Computed values

crystal & space group & functional & Js [T] \\
\hline
Li3Ni3FeO8 & P-1 & r2SCAN+U & 0.43 \\